Computed values

HgCu<sub>2</sub>GeTeS<sub>3</sub> in Cm
functional: r2SCAN
stiffness coefficient c<sub>46</sub>: -1.1 GPa

V<sub>3</sub>Zn<sub>2</sub>O<sub>8</sub> in C2/m
functional: r2SCAN+U
stiffness coefficient c<sub>46</sub>: -21.1 GPa

Y2AuZn3Al4 in P-4m2
functional: r2SCAN
stiffness coefficient c<sub>11</sub>: 145 GPa
stiffness coefficient c<sub>12</sub>: 46.1 GPa
stiffness coefficient c<sub>13</sub>: 74.8 GPa
stiffness coefficient c<sub>33</sub>: 140 GPa
stiffness coefficient c<sub>44</sub>: 56.2 GPa
stiffness coefficient c<sub>66</sub>: 51.0 GPa

Y<sub>2</sub>SiO<sub>4</sub>Se in Pbcm
functional: r2SCAN
stiffness coefficient c<sub>44</sub>: 60.4 GPa
stiffness coefficient c<sub>55</sub>: 54.6 GPa
stiffness coefficient c<sub>66</sub>: 70.5 GPa

monoclinic As<sub>2</sub>Te<sub>3</sub>
functional: r2SCAN+rVV10
stiffness coefficient c<sub>11</sub>: 39.5 GPa
stiffness coefficient c<sub>12</sub>: 8.2 GPa
stiffness coefficient c<sub>13</sub>: 8.9 GPa
stiffness coefficient c<sub>22</sub>: 92.6 GPa
stiffness coefficient c<sub>23</sub>: 25.6 GPa
stiffness coefficient c<sub>33</sub>: 43.2 GPa

Pt<sub>5</sub>Ni<sub>5</sub>V<sub>2</sub> in C2/m
functional: r2SCAN
stiffness coefficient c<sub>44</sub>: 132 GPa
stiffness coefficient c<sub>55</sub>: 123 GPa
stiffness coefficient c<sub>66</sub>: 133 GPa
stiffness coefficient c<sub>15</sub>: -1.5 GPa
stiffness coefficient c<sub>25</sub>: 9.0 GPa
stiffness coefficient c<sub>35</sub>: -13.4 GPa

Mg<sub>3</sub>LaGe<sub>2</sub> in C2/m
functional: r2SCAN
stiffness coefficient c<sub>46</sub>: 21.5 GPa

Ti2WIn in P4/mmm
functional: r2SCAN
stiffness coefficient c<sub>11</sub>: 248 GPa
stiffness coefficient c<sub>12</sub>: 113 GPa
stiffness coefficient c<sub>13</sub>: 104 GPa
stiffness coefficient c<sub>33</sub>: 188 GPa
stiffness coefficient c<sub>44</sub>: 75.6 GPa
stiffness coefficient c<sub>66</sub>: 88.4 GPa

olivine-type MnMgGeO<sub>4</sub>
functional: r2SCAN+U
stiffness coefficient c<sub>44</sub>: 57.3 GPa
stiffness coefficient c<sub>55</sub>: 56.2 GPa
stiffness coefficient c<sub>66</sub>: 38.2 GPa

Bi<sub>3</sub>Pd<sub>12</sub>Y in P4/mmm
functional: r2SCAN
stiffness coefficient c<sub>11</sub>: 188 GPa
stiffness coefficient c<sub>12</sub>: 110 GPa
stiffness coefficient c<sub>13</sub>: 122 GPa
stiffness coefficient c<sub>33</sub>: 180 GPa
stiffness coefficient c<sub>44</sub>: 52.6 GPa
stiffness coefficient c<sub>66</sub>: 39.2 GPa

Co2Ni9Pd in P4/mmm
functional: r2SCAN
stiffness coefficient c<sub>11</sub>: 289 GPa
stiffness coefficient c<sub>12</sub>: 159 GPa
stiffness coefficient c<sub>13</sub>: 178 GPa
stiffness coefficient c<sub>33</sub>: 292 GPa
stiffness coefficient c<sub>44</sub>: 139 GPa
stiffness coefficient c<sub>66</sub>: 116 GPa

InPdPt<sub>2</sub> in I-4m2
functional: r2SCAN
stiffness coefficient c<sub>11</sub>: 248 GPa
stiffness coefficient c<sub>12</sub>: 153 GPa
stiffness coefficient c<sub>13</sub>: 179 GPa
stiffness coefficient c<sub>33</sub>: 238 GPa
stiffness coefficient c<sub>44</sub>: 79.7 GPa
stiffness coefficient c<sub>66</sub>: 55.5 GPa

SrMnSe2O6 in P21/c, no. 14
functional: r2SCAN+U
stiffness coefficient c<sub>46</sub>: 3.6 GPa

Sn<sub>2</sub>MgSe<sub>4</sub> in C2
functional: r2SCAN+rVV10
stiffness coefficient c<sub>46</sub>: -0.8 GPa

InZnCa<sub>2</sub> in Fm-3m
functional: r2SCAN
stiffness coefficient c<sub>11</sub>: 49.9 GPa
stiffness coefficient c<sub>12</sub>: 31.6 GPa
stiffness coefficient c<sub>44</sub>: 38.6 GPa

Sr2InZrO6 in P21/c
functional: r2SCAN
stiffness coefficient c<sub>46</sub>: -1.9 GPa

Al<sub>6</sub>Cu<sub>5</sub>Rh in Cmmm
functional: r2SCAN
stiffness coefficient c<sub>11</sub>: 255 GPa
stiffness coefficient c<sub>12</sub>: 49.5 GPa
stiffness coefficient c<sub>13</sub>: 140 GPa
stiffness coefficient c<sub>22</sub>: 274 GPa
stiffness coefficient c<sub>23</sub>: 126 GPa
stiffness coefficient c<sub>33</sub>: 184 GPa

Ga<sub>4</sub>La<sub>9</sub> in I4/m
functional: r2SCAN
stiffness coefficient c<sub>11</sub>: 57.1 GPa
stiffness coefficient c<sub>12</sub>: 46.8 GPa
stiffness coefficient c<sub>13</sub>: 25.8 GPa
stiffness coefficient c<sub>33</sub>: 54.2 GPa
stiffness coefficient c<sub>44</sub>: 22.4 GPa
stiffness coefficient c<sub>66</sub>: 25.3 GPa

Sn<sub>2</sub>Y<sub>6</sub>SbSe<sub>3</sub> in C2/m
functional: r2SCAN+rVV10
stiffness coefficient c<sub>44</sub>: 65.3 GPa
stiffness coefficient c<sub>55</sub>: 33.5 GPa
stiffness coefficient c<sub>66</sub>: 33.9 GPa
stiffness coefficient c<sub>15</sub>: 14.5 GPa
stiffness coefficient c<sub>25</sub>: -8.0 GPa
stiffness coefficient c<sub>35</sub>: -7.8 GPa

C<sub>5</sub>H<sub>14</sub>AsF<sub>3</sub>O<sub>2</sub>P<sub>2</sub> in P-1
functional: r2SCAN+rVV10
stiffness coefficient c<sub>24</sub>: 2.7 GPa
stiffness coefficient c<sub>25</sub>: 0.2 GPa
stiffness coefficient c<sub>26</sub>: 1.4 GPa
stiffness coefficient c<sub>34</sub>: 0.9 GPa
stiffness coefficient c<sub>35</sub>: -1.4 GPa
stiffness coefficient c<sub>36</sub>: 1.0 GPa

Ni2MnGeO6 in R3
functional: r2SCAN+U
stiffness coefficient c<sub>11</sub>: 390 GPa
stiffness coefficient c<sub>12</sub>: 153 GPa
stiffness coefficient c<sub>13</sub>: 138 GPa
stiffness coefficient c<sub>33</sub>: 338 GPa
stiffness coefficient c<sub>44</sub>: 120 GPa
stiffness coefficient c<sub>14</sub>: 5.9 GPa

TaWTe4 in Cm
functional: r2SCAN+rVV10
stiffness coefficient c<sub>44</sub>: 43.7 GPa
stiffness coefficient c<sub>55</sub>: 18.3 GPa
stiffness coefficient c<sub>66</sub>: 33.6 GPa
stiffness coefficient c<sub>15</sub>: -1.2 GPa
stiffness coefficient c<sub>25</sub>: -2.1 GPa
stiffness coefficient c<sub>35</sub>: -38.6 GPa

alpha-BaZrP<sub>2</sub>O<sub>8</sub> in C2/m
functional: r2SCAN
stiffness coefficient c<sub>11</sub>: 71.0 GPa
stiffness coefficient c<sub>12</sub>: 46.5 GPa
stiffness coefficient c<sub>13</sub>: 29.8 GPa
stiffness coefficient c<sub>22</sub>: 182 GPa
stiffness coefficient c<sub>23</sub>: 55.6 GPa
stiffness coefficient c<sub>33</sub>: 113 GPa

GaV<sub>4</sub>C<sub>2</sub> in Cmcm
functional: r2SCAN
stiffness coefficient c<sub>44</sub>: 93.2 GPa
stiffness coefficient c<sub>55</sub>: 160 GPa
stiffness coefficient c<sub>66</sub>: 194 GPa